{"compound": "AgBi₂CuO₂Se₂", "space_group": "P4̄m2", "method": "r²SCAN", "closest Bi–O contact distance [Å]": 2.33, "closest Ag–Se contact distance [Å]": 2.65, "closest Cu–Se contact distance [Å]": 2.65}
{"compound": "SrNiIrSn₂", "space_group": "I4̄m2", "method": "r²SCAN", "closest Ir–Sn contact distance [Å]": 2.58, "closest Ni–Sn contact distance [Å]": 2.58, "closest Sr–Sn contact distance [Å]": 3.47}
{"compound": "Sr2Rh3PdGa4", "space_group": "P-4m2", "method": "r²SCAN", "closest Rh–Ga contact distance [Å]": 2.51, "closest Pd–Ga contact distance [Å]": 2.52, "closest Sr–Ga contact distance [Å]": 3.29}
{"compound": "NaTlNpCl₅", "space_group": "C2/c", "method": "r²SCAN+U", "closest Na–Cl contact distance [Å]": 2.64, "closest Np–Cl contact distance [Å]": 2.74, "closest Tl–Cl contact distance [Å]": 3.16}
{"compound": "InSnCl₃", "space_group": "R3c", "method": "r²SCAN+rVV10", "closest Sn–Cl contact distance [Å]": 2.61, "closest In–Cl contact distance [Å]": 3.07}
{"compound": "Nd₂Mn₃Cu₉P₇", "space_group": "P6̄", "method": "r²SCAN", "closest Cu–P contact distance [Å]": 2.33, "closest Mn–P contact distance [Å]": 2.47, "closest Nd–P contact distance [Å]": 2.96}
{"compound": "Sr₈PtIn₂", "space_group": "C2/m", "method": "r²SCAN", "closest Sr–Pt contact distance [Å]": 3.15, "closest Sr–In contact distance [Å]": 3.42}
{"compound": "Rb₃SrMg₂Cl₉", "space_group": "P3̄m1", "method": "r²SCAN+rVV10", "closest Mg–Cl contact distance [Å]": 2.46, "closest Sr–Cl contact distance [Å]": 2.78, "closest Rb–Cl contact distance [Å]": 3.55}
{"compound": "SrSnS₂", "space_group": "Pmn2₁", "method": "r²SCAN+rVV10", "closest Sn–S contact distance [Å]": 2.73, "closest Sr–S contact distance [Å]": 2.96}
{"compound": "TlInGa₂I₄", "space_group": "P2/m", "method": "r²SCAN+rVV10", "closest Ga–I contact distance [Å]": 3.26, "closest In–I contact distance [Å]": 3.43, "closest Tl–I contact distance [Å]": 3.45}
{"compound": "Cu₂CdSiTe₂S₂", "space_group": "Fmm2", "method": "r²SCAN", "closest Si–S contact distance [Å]": 2.18, "closest Cu–S contact distance [Å]": 2.33, "closest Si–Te contact distance [Å]": 2.51, "closest Cd–S contact distance [Å]": 2.65}
{"compound": "C₉H₁₂CuN₄O₄", "space_group": "P1̄", "method": "r²SCAN+rVV10", "closest O–H contact distance [Å]": 0.97, "closest C–H contact distance [Å]": 1.08, "closest C–O contact distance [Å]": 1.25, "closest C–N contact distance [Å]": 1.33, "closest Cu–N contact distance [Å]": 1.96}
{"compound": "HfZrSn", "space_group": "P-62m", "method": "r²SCAN", "closest Hf–Sn contact distance [Å]": 2.80, "closest Zr–Sn contact distance [Å]": 3.07}
{"compound": "Ti₅RuRh₄", "space_group": "P4/mmm", "method": "r²SCAN", "closest Ti–Rh contact distance [Å]": 2.67, "closest Ti–Ru contact distance [Å]": 2.67}
{"compound": "Ba₂Ir₃PdSn₄", "space_group": "P4̄m2", "method": "r²SCAN", "closest Ir–Sn contact distance [Å]": 2.68, "closest Pd–Sn contact distance [Å]": 2.69, "closest Ba–Ir contact distance [Å]": 3.51}
{"compound": "C₇H₇NO₂S", "space_group": "P2₁/c", "method": "r²SCAN+rVV10", "closest C–H contact distance [Å]": 1.08, "closest O–N contact distance [Å]": 1.24, "dNN(C–C) [Å]": 1.36, "closest C–S contact distance [Å]": 1.70}
{"compound": "Pt3RhTe8", "space_group": "C2/m", "method": "r²SCAN+rVV10", "closest Rh–Te contact distance [Å]": 2.65, "closest Pt–Te contact distance [Å]": 2.68}
{"compound": "Ca5N2S2", "space_group": "C2/m", "method": "r²SCAN", "closest Ca–N contact distance [Å]": 2.34, "closest Ca–S contact distance [Å]": 2.78}
{"compound": "ScNi2Au", "space_group": "P4/mmm", "method": "r²SCAN", "closest Ni–Au contact distance [Å]": 2.68, "closest Sc–Ni contact distance [Å]": 2.68}
{"compound": "NiAuO₂", "space_group": "P6₃/mmc", "method": "r²SCAN+U", "closest Ni–O contact distance [Å]": 1.99, "closest Au–O contact distance [Å]": 2.00}
{"compound": "Co2Fe3Sb(PO4)6", "space_group": "P1", "method": "r²SCAN+U", "closest P–O contact distance [Å]": 1.50, "closest Fe–O contact distance [Å]": 1.92, "closest Sb–O contact distance [Å]": 1.93, "closest Co–O contact distance [Å]": 2.09}
{"compound": "Ag2PdRuF8", "space_group": "P-1", "method": "r²SCAN", "closest Ru–F contact distance [Å]": 1.89, "closest Pd–F contact distance [Å]": 1.96, "closest Ag–F contact distance [Å]": 2.33}
{"compound": "LaCoNiSi₂", "space_group": "I4̄m2", "method": "r²SCAN", "closest Co–Si contact distance [Å]": 2.33, "closest Ni–Si contact distance [Å]": 2.33, "closest La–Si contact distance [Å]": 3.17}
{"compound": "Sn2SBrCl", "space_group": "P2/c", "method": "r²SCAN+rVV10", "closest Sn–Cl contact distance [Å]": 2.62, "closest Sn–S contact distance [Å]": 2.63, "closest Sn–Br contact distance [Å]": 3.15}